## K2Au2ZrTe4 (P2), C222 site ordering, fraction of unlike pairs = 50%
PET-MAD-S 1.6 (machine-learned potential) results
energy per atom referenced to the C222-ordered phase with 100% unlike pairs: 73.03 meV atom⁻¹

## Cs2Ag2ZrSe4 (C2)
vdW-DF-C09 results
remark: doubtful: it includes the strain energy of another functional's geometry
energy per atom referenced to the C222-ordered phase with 100% unlike pairs: 120.6 meV atom⁻¹

## K2Ag2TiS4 (P2), C222 site ordering, fraction of unlike pairs = 50%
PBEsol results
energy per atom referenced to the C222-ordered phase with 100% unlike pairs: 46.13 meV atom⁻¹

## Rb2Li2ZrS4 (C2)
mBEEF results
remark: doubtful: it includes the strain energy of another functional's geometry
energy per atom referenced to the C222-ordered phase with 100% unlike pairs: 123.5 meV atom⁻¹

## Cs2Cu2HfSe4 (P2), C222 site ordering, fraction of unlike pairs = 50%
WC results
remark: doubtful: it includes the strain energy of another functional's geometry
energy per atom referenced to the C222-ordered phase with 100% unlike pairs: 39.78 meV atom⁻¹